hexagonal YHBrI (space group P6_3mc) by HSE06+D3 → unit cell dimension a 3.898 Å, lattice constant c 15.09 Å, mass density 4.962 g/cm3, average distance from each atom to its closest neighbor 2.625 Å, distance from iodine to the closest atom in its first coordination shell 3.075 Å, largest I–ligand distance in the first coordination shell 3.098 Å
Ag2CO3 (space group P21/m), at 12 GPa by r2SCAN (remark: without LO-TO splitting) → maximum zone-center phonon frequency (no LO-TO splitting) 1585 cm-1
monoclinic AlAgCu2 (space group P2/m), lattice fixed to that of NiAgCu2 by MS0 → theoretical bandgap 0.00 eV
orthorhombic K2PtTe2 (space group Cmc2_1) by r2SCAN+D3(BJ)-ATM → atomic volume 32.7 Å³/atom
trigonal ScGa4AlP6 (space group P3m1) by HSE06 → CBM effective mass 1.48 mₑ
tetragonal MgScZr2 (space group P4mm) by PBEsol → B0 68 GPa
trigonal NaHf2N3 (space group P-3m1), (0001) plane strained biaxially by +0.5% by PET-MAD-S 1.6 (machine-learned potential) → energy relative to the unstrained structure 0.893 meV atom⁻¹, direction-averaged in-plane stress σip (positive for tension) 2.345 GPa
NiAs-type NbS by HSEsol → lowest optical-branch frequency at the BZ center (negative for an imaginary mode) 157.9 cm-1
ScPt2Al (space group P63/mmc) by r2SCAN → mass density 11.31 g/cm3, average distance from each atom to its closest neighbor 2.629 Å, unit cell dimension a 4.232 Å, lattice constant c 8.750 Å, ⟨dNN⟩ (Al site, 6-fold coordination) 2.566 Å
orthorhombic ordered Al0.25Sc0.25In0.5N (space group Cmmm) by PBEsol → lowest optical-branch frequency at the BZ center (negative for an imaginary mode) 101.0 cm-1
rhombohedral ordered Sn0.1875Si0.3125Ge0.5 (space group R3m) by PBEsol → Debye temperature from elastic constants 340.8 K
orthorhombic Co4AlIn2Ge (space group Pmmm) by PBEsol+DMFT → highest long-lived on-site d-electron moment in the paramagnetic (PM) phase 0.401 Bohr magnetons, largest instantaneous d-electron local moment 1.398 Bohr magnetons, quasiparticle mass enhancement 1.735
tetragonal LaCuBi2 (space group P4/nmm) by PET-OMat-S (machine-learned potential) (remark: without LO-TO splitting) → maximum zone-center phonon frequency (no LO-TO splitting) 133 cm-1
cubic NiSi2 (space group Fm-3m), uniaxial strain ∥ [110]: +2% by r2SCAN → lowest optical-branch frequency at the BZ center (negative for an imaginary mode) 305.4 cm-1, electron-phonon coupling constant λ 0.280, 300 K electron mean free path 13.85 nm
trigonal NaCu3S2 (space group P-3m1) by HLE16 → CBM effective mass 0.72 mₑ
La2PtAu (space group R-3m) by LDA → density of electronic states g(E) within roughly 0.2 eV on either side of the Fermi level 0.594 states/eV per atom, average band velocity magnitude at EF 4.795 10⁵ m/s
Ru4Al3Ge (space group P4/mmm), on the lattice of Fe4Al3Ge by PBEsol+SOC → density of electronic states g(E) within roughly 0.2 eV on either side of the Fermi level 0.547 states/eV per atom
rhombohedral NaAg2BiCl6 (space group R3) by r2SCAN → highest Γ-point phonon frequency of the simulation cell 251.8 cm-1
tetragonal K5PS (space group P4/mmm) by PBEsol (remark: doubtful) → directional harmonic mean hole mass ⟨1/mh*⟩⁻¹ 0.593 mₑ
orthorhombic PbSi4C2Ge3 (space group Imm2) by r2SCAN (remark: without LO-TO splitting) → maximum zone-center phonon frequency (no LO-TO splitting) 852 cm-1
LiSb3O4Br2 (space group Amm2), on the lattice of LiSb3O4Cl2 by r2SCAN → static εr 32.0
hexagonal ScCd2 (space group P6/mmm) by BEEF-vdW (remark: without LO-TO splitting) → maximum zone-center phonon frequency (no LO-TO splitting) 155 cm-1
Mo3RhPt2 (space group P4/mmm) by PBEsol → atomic volume 14.7 Å³/atom
Hf2VNbN4 (space group P3m1) by r2SCAN → mass density 10.87 g/cm3, average distance from each atom to its closest neighbor 2.183 Å, unit cell dimension a 3.019 Å, lattice constant c 10.78 Å, ⟨dNN⟩ (V site, 6-fold coordination) 2.145 Å
trigonal SrMgCu2Zn2 (space group P-3m1) by PBEsol → B0 58 GPa
tetragonal ZnCo3Al2 (space group P4/mmm) by PBEsol (remark: without LO-TO splitting) → maximum zone-center phonon frequency (no LO-TO splitting) 399 cm-1
cubic LuCu2In (space group Fm-3m), lattice fixed to that of LuAu2In by LDA → density of electronic states g(E) within roughly 0.2 eV on either side of the Fermi level 0.394 states/eV per atom, average band velocity magnitude at EF 7.128 10⁵ m/s
tetragonal CsLiZnO2 (space group I-4m2) by r2SCAN → unit cell dimension a 3.572 Å, lattice constant c 11.95 Å, mass density 5.166 g/cm3, average distance from each atom to its closest neighbor 2.256 Å
CrCo2Al (space group Fm-3m), +2% biaxial strain in the (001) plane by HSE06 (remark: doubtful: the cell isn't fully relaxed) → total magnetic moment per atom 1.64 μ_B/atom [experiment: unstrained CrCo2Al (Fm-3m): saturation moment per atom = 0.388 μB]
trigonal Nb2Fe (space group P-3m1) by LDA → atomic volume 14.6 Å³/atom
tetragonal LaPd4Zn2 (space group I4/mmm) by HSE06 → density of electronic states g(E) within roughly 0.2 eV on either side of the Fermi level 0.317 states/eV per atom
orthorhombic ordered Sc0.8Ga0.2N (space group Immm) by optB88-vdW → CBM effective mass 0.30 mₑ